Calculated properties

* HfGeSi2O8 (#35): SevenNet-0+D3(BJ) (machine-learned potential) formation enthalpy -2.60 eV atom⁻¹
* In3PAs2 (#156): GGA-PBEsol formation enthalpy -0.19 eV atom⁻¹